Formula, Space group, Case, Method, Remark, Result
MgRh₅P, "P4/mmm, No. 123", -, r2SCAN, -, volumetric mass density 9.515 g/cc; mean nearest-neighbour distance 2.475 Å; cell length a 3.925 Å; cell length c 6.456 Å; mean distance between the Rh site and its first-shell neighbors 2.595 Å
MgCd4Se2Te3, R3m, -, MACE-MPA-0 (machine-learned potential), -, G_VRH 12.61 GPa; Young's modulus (Voigt–Reuss–Hill average) 33.88 GPa; c11 57.55 GPa; c12 27.85 GPa; c13 23.22 GPa; c33 61.50 GPa
TmMn₂Ge₂, "I4/mmm, No. 139", -, PBEsol, -, heat of formation -0.45 eV atom⁻¹
Cd2Sn2Se3Te, Amm2, -, LDA, doubtful: it includes the strain energy of another functional's geometry, heat of formation -0.24 eV atom⁻¹
NiAgBi₄, "P4/mmm, No. 123", -, LDA, -, density of electronic states g(E) within roughly 0.2 eV on either side of the Fermi level 0.413 states/eV per atom
BeZn₃Te₃S, "R3m, No. 160", -, PBEsol, -, direction-averaged hole mass mh (harmonic mean) 0.300 mₑ
Ba₄AgAu₂Bi, "R3m, No. 160", "25% unlike-species pairs, R3m ordering", HSE06, doubtful: it includes the strain energy of another functional's geometry, heat of formation -0.68 eV atom⁻¹
K₅AgO₂Se, "P4/mmm, No. 123", -, HSE06, -, atomic volume 28.7 Å³/atom
YbFCl, "P4/nmm, No. 129", P = 6 GPa, TASK, 4f levels left out, direction-averaged hole mass mh (harmonic mean) 1.346 mₑ; optical transition energy (median) 13.12 eV
WTiTe4, Cmm2, -, r2SCAN+rVV10, -, atomic volume 27.0 Å³/atom
Sr₃ZnS₄, "P4/mmm, No. 123", -, PET-OMat-S+D3(BJ) (machine-learned potential), without LO-TO splitting, highest phonon wavenumber at q = 0 (without LO–TO splitting) 364 cm-1
La₄Tl₂O, "I4/mmm, No. 139", -, r2SCAN+D3(BJ)-ATM, -, density of electronic states g(E) within roughly 0.2 eV on either side of the Fermi level 0.577 states/eV per atom
Ag₅Si₃, "C2/m, No. 12", -, PBEsol, -, density of electronic states g(E) within roughly 0.2 eV on either side of the Fermi level 0.316 states/eV per atom
SrPbZn₂Cl₈, "I-4, No. 82", at the lattice parameters of SrCaZn₂Cl₈, DD-r2SCANH, -, computed smallest valence-to-conduction band gap at the same k-point 6.716 eV; optical transition energy (median) 11.24 eV
Rb₂TlBr₃, "Immm, No. 71", -, PET-OMat-S (machine-learned potential), -, K0 13 GPa
CoPt₂Cu₃, "Pmmm, No. 47", -, HSE12s, -, atomic volume 13.5 Å³/atom